Computed values

r2SCAN run on AgCuB2S4 [I-4] finished: vt (polycrystal) = 3.181 km/s, elastic Debye temperature θD = 428.9 K
r²SCAN+D3(BJ)-ATM run on HgCdSSe [Cm] finished: calculated largest eigenvalue gap in the neighborhood of the Fermi level = 0.267 eV, calculated energy separation between the highest filled and lowest empty states = 0.267 eV
optB88-vdW run on IrY2Si (010) surface [Amm2], 6.2 Å thick (remark: doubtful: it includes the strain energy of another functional's geometry) finished: surface energy = 1.62 J/m2
LDA run on CuAg3Pd12 [P4/mmm], neutral palladium-on-silver antisite (site 1 of 2), periodic cell with 32 atoms finished: N(E) within ~0.4 eV of EF = 1.183 states/eV per atom
PBEsol run on CuK2RbCs2Sb2 [R-3m], neutral rubidium vacancy, 32-atom simulation cell, with respect to the elemental phases finished: formation energy E_f = 0.83 eV
BEEF-vdW run on Cu4Pt5 [P1], gold substitutional on copper (site 1 of 4), sublattice concentration 1/16 finished: N(E) within ~0.4 eV of EF = 0.809 states/eV per atom
PET-OMat-S (machine-learned potential) run on K2VBr6 [C2/m], (001) surface, 5.9 Å film finished: surface energy = 0.03 J/m2
LC-ωPBE run on ordered ZnS0.25Se0.75 [Cm] finished: optical transition energy (median) = 11.76 eV
MACE-MPA-0+D3(BJ) (machine-learned potential) run on ThRb2Cl2I4 [C2/m], neutral iodine-on-chlorine antisite, 36-atom simulation cell, with respect to the elemental phases finished: formation energy E_f = 1.10 eV
HSE03 run on PtIr3 (11-20) surface [R-3m], 6.8 Å thick finished: calculated E_gap = 0.00 eV
PBEsol+D3(BJ) run on CdGeO3 (001) surface [C2/c], 7.9 Å thick (remark: doubtful: it includes the strain energy of another functional's geometry) finished: surface energy = 1.27 J/m2
HSE06 run on In3Te2 (11-20) surface [R-3m], 6.5 Å thick finished: N(E) within ~0.2 eV of EF = 0.207 states/eV per atom
LDA run on Sn2SrCs2S4 (100) surface [C2/m], 7.9 Å thick finished: surface energy = 0.27 J/m2
PBEsol run on Co4PdPt4Ni4 [I4/m] finished: magnetic moment = 0.91 μB per atom
LDA run on AgCNS [Pnnm], mercury substitutional on silver, sublattice concentration 1/8 (remark: doubtful: the moment doesn't fit the electron count, so bands are partly filled on this k-mesh) finished: total magnetization of the cell = 0.568 μ_B, maximum atom-resolved spin moment = 0.225 μ_B
HSE06 run on Rh3CoGa4 [P4/mmm], (110) surface, 8.4 Å film (remark: doubtful: the k-mesh, or the interpolation on it, may be too coarse) finished: work function Φ = 4.70 eV
SevenNet-l3i5 (machine-learned potential) run on Mn (110) surface [Pm-3n], 8.5 Å thick finished: surface energy = 2.81 J/m2
PBEsol+DMFT run on stannite-type ZnCu2GeS4, titanium substitutional on copper, sublattice concentration 1/10 finished: highest long-lived on-site d-electron moment in the paramagnetic (PM) phase = 1.725 μ_B, largest equal-time local magnetic moment of any d shell = 2.053 μ_B
PBEsol run on Cu3LaP2 (100) surface [C2/m], 13.2 Å thick finished: nearest-neighbor distance averaged over all atoms = 2.419 Å, slab thickness d between the centres of the outermost atoms = 11.52 Å, shortest nearest-neighbor distance = 2.240 Å
HSE06 run on InAgSe2 (010) surface [Pna2_1], 8.5 Å thick finished: ionisation energy = 6.18 eV
r2SCAN run on ScMg2As2 [P-3m1] finished: N(E) within ~0.4 eV of EF = 0.442 states/eV per atom
PET-OMat-S (machine-learned potential) run on AgPt5Ca6 (010) surface [Cmmm], 14.6 Å thick finished: surface energy = 0.70 J/m2
HISS run on BaIrNiCu [R3m], (11-20) surface, 4.2 Å film finished: N(E) within ~0.2 eV of EF = 0.271 states/eV per atom, near-EF spin polarization = -1.18 %, maximum atom-resolved spin moment = 0.943 μ_B
PBEsol run on AuLa4Br5 [C2/m], iodine substitutional on bromine (site 2 of 3), sublattice concentration 1/15 (remark: doubtful: it relaxed to a cell whose proportions differ from the given one's by over 8%) finished: energy of substitution = 0.45 eV
r2SCAN run on Zn2Ni3Zr (10-10) surface [P-3m1], 7.2 Å thick finished: work function Φ = 3.45 eV
r2SCAN run on Bi2NiAu (10-10) surface [P-3m1], 15.0 Å thick finished: surface energy = 0.56 J/m2
r2SCAN run on Y8Nb4Ir16GaSi11 [Imm2] finished: N(E) within ~0.4 eV of EF = 0.544 states/eV per atom
MS0 run on AgCrTi2 (110) surface [P4/mmm], 6.4 Å thick (remark: doubtful: it includes the strain energy of another functional's geometry) finished: surface energy = 2.18 J/m2
MACE-MPA-0 (machine-learned potential) run on chalcopyrite GaAgTe2 finished: ΔHf = -0.32 eV per atom; vs measured: formation enthalpy -140.2 kJ/mol, or -0.3633 eV/atom
r²SCAN+D3(BJ) run on Ga3In3STe5 [Cm], 2D sheet, layer number N = 1 (remark: doubtful) finished: CBM depth below vacuum = 3.88 eV
HSE06 run on In4Ag (110) surface [I4/mmm], 4.6 Å thick (remark: doubtful) finished: N(E) within ~0.2 eV of EF = 0.386 states/eV per atom
HSE06 run on CoFeSi (010) surface [Pnma], 5.6 Å thick (remark: doubtful: it includes the strain energy of another functional's geometry) finished: surface energy = 1.30 J/m2